Calculated properties

At the r2SCAN+rVV10 level, amorphous Si64Ca28Al8 oxynitride with 64% N (remark: a learned potential made the glass) shows a density ρ of 2.960 g/cm³, a tensile modulus of 152 GPa, an avg. CN of cations of 4.61, an average bond length d$_{avg}$ of 2.011 Å and a formation energy of -1.90 eV per atom.
At the r2SCAN+rVV10 level, melt-quenched amorphous Si-Mg-Al-O (cation ratio Si:Mg:Al = 56:36:8) (remark: a learned potential made the glass) shows a density ρ of 2.623 g/cm³, a tensile modulus of 86.1 GPa, an avg. CN of cations of 4.29, an average bond length d$_{avg}$ of 1.799 Å and a formation energy of -2.99 eV per atom.
At the r2SCAN+rVV10 level, amorphous Pb50Ba35Bi15 oxide (remark: a learned potential made the glass) shows a density ρ of 7.122 g/cm³, a tensile modulus of 29.3 GPa, an avg. CN of cations of 4.34, an average bond length d$_{avg}$ of 2.464 Å and a formation energy of -1.78 eV per atom.
At the r²SCAN level, melt-quenched amorphous Si-Ta-Hf-Zr-O (cation ratio Si:Ta:Hf:Zr = 50:24:21:5) (remark: a learned potential made the glass) shows an ε$_{s}$ of 8.24.
At the r²SCAN level, amorphous zirconium-copper-hafnium-silicon (34 at.% Zr, 22 at.% Cu, 19 at.% Hf and 25 at.% Si) (remark: a learned potential made the glass) shows a density ρ of 7.927 g/cm³, an average atomic coordination of 11.8, an average bond length d$_{avg}$ of 2.930 Å and a formation energy of -0.405 eV per atom.
At the r²SCAN level, melt-quenched amorphous GaSiS$_{2}$ (remark: a learned potential made the glass) shows an ε$_{s}$ of 10.6.
At the r2SCAN+rVV10 level, amorphous Si25Te40Se35 (remark: a learned potential made the glass) shows a density ρ of 4.162 g/cm³, a tensile modulus of 13.4 GPa, an average atomic coordination of 2.53, an average bond length d$_{avg}$ of 2.452 Å and a formation energy of -0.172 eV per atom.
At the r2SCAN+rVV10 level, glassy Si$_{0.78}$B$_{0.22}$O$_{x}$N$_{y}$ (N/(N+O) = 0.78) (remark: a learned potential made the glass) shows a density ρ of 2.834 g/cm³, a tensile modulus of 212 GPa, an avg. CN of cations of 3.80, an average bond length d$_{avg}$ of 1.674 Å and a formation energy of -1.37 eV per atom.
According to r2SCAN+rVV10, melt-quenched amorphous SiB$_{0.769}$C$_{1.731}$N$_{0.346}$ (mass density 2.850 g cm⁻³) (remark: a learned potential made the glass) has a tensile modulus of 307 GPa, an average atomic coordination of 3.74, an average bond length d$_{avg}$ of 1.734 Å, a formation energy of 0.105 eV per atom and a mean normal stress (positive in compression) of 3.0 GPa.
According to r2SCAN with HSE06's shift, melt-quenched amorphous Zn-Ge-W-Hf-O (cation ratio Zn:Ge:W:Hf = 50:29:16:5) (remark: a learned potential made the glass) has a computed Tauc-plot optical bandgap of 3.96 eV and a refractive index (633 nm) of 1.916.
According to r2SCAN with HSE06's shift, melt-quenched amorphous B$_{0.466}$C$_{0.138}$N$_{0.397}$:H (42 at.% H, mass density 1.964 g cm⁻³) (remark: a learned potential made the glass; this method failed a lab check: refractive index) has a refractive index (633 nm) of 1.977.
At the r²SCAN level, melt-quenched amorphous Si$_{28.9}$Zr$_{8.1}$O$_{40.9}$N$_{22}$ (remark: a learned potential made the glass) shows an ε$_{s}$ of 8.48.
According to r²SCAN, melt-quenched amorphous Si-La-Nb-Al-O (cation ratio Si:La:Nb:Al = 43:24:19:14) (remark: a learned potential made the glass) has an ε$_{s}$ of 12.1.
According to r2SCAN+rVV10, amorphous Hf92Lu8 oxynitride with 50% N (remark: a learned potential made the glass) has a density ρ of 10.03 g/cm³, a tensile modulus of 160 GPa, an avg. CN of cations of 5.85, an average bond length d$_{avg}$ of 2.144 Å and a formation energy of -2.70 eV per atom.
According to r2SCAN with HSE06's shift, melt-quenched amorphous germanium-antimony-tellurium-sulfur (5 at.% Ge, 8 at.% Sb, 37 at.% Te and 50 at.% S) (remark: a learned potential made the glass) has a refractive index (1550 nm) of 3.593.
According to r²SCAN, melt-quenched amorphous Mg-Al-Ti-O (cation ratio Mg:Al:Ti = 55:35:10) (remark: a learned potential made the glass) has a computed electronic band gap taking tail states into account of 3.50 eV.
According to r²SCAN, amorphous nickel-cobalt-iron-boron (48 at.% Ni, 29 at.% Co, 11 at.% Fe and 12 at.% B) (remark: a learned potential made the glass) has a density ρ of 8.469 g/cm³, an average atomic coordination of 12.1, an average bond length d$_{avg}$ of 2.436 Å and a formation energy of 0.0281 eV per atom.
According to r²SCAN, amorphous Si56B28Ba16 oxynitride with 48% N (remark: a learned potential made the glass) has an ε$_{s}$ of 7.62.
According to r²SCAN, melt-quenched amorphous BN (mass density 2.735 g cm⁻³) (remark: a learned potential made the glass) has an ε$_{s}$ of 7.79.
At the r²SCAN level, amorphous zirconium-yttrium-gold-copper (51 at.% Zr, 20 at.% Y, 19 at.% Au and 10 at.% Cu) (remark: a learned potential made the glass) shows a density ρ of 7.913 g/cm³, an average atomic coordination of 12.1, an average bond length d$_{avg}$ of 3.173 Å and a formation energy of -0.225 eV per atom.
At the r2SCAN+rVV10 level, melt-quenched amorphous Zn-Ge-W-O (cation ratio Zn:Ge:W = 52:28:20) (remark: a learned potential made the glass) shows a density ρ of 5.584 g/cm³, a tensile modulus of 65.8 GPa, an avg. CN of cations of 4.49, an average bond length d$_{avg}$ of 1.897 Å and a formation energy of -1.84 eV per atom.
At the HSE06 level, melt-quenched amorphous silicon-arsenic-tellurium-selenium (11.5 at.% Si, 24 at.% As, 27.7 at.% Te and 36.8 at.% Se) (remark: a learned potential made the glass) shows a computed energy gap excluding band tails of 1.92 eV.
At the r²SCAN level, amorphous Si66B34 oxynitride with 59% N (remark: a learned potential made the glass) shows an ε$_{s}$ of 6.28.
According to r2SCAN+rVV10, melt-quenched amorphous La-Ta-Pb-O (cation ratio La:Ta:Pb = 50:38:12) (remark: a learned potential made the glass) has a density ρ of 7.248 g/cm³, a tensile modulus of 79.3 GPa, an avg. CN of cations of 6.40, an average bond length d$_{avg}$ of 2.324 Å and a formation energy of -3.30 eV per atom.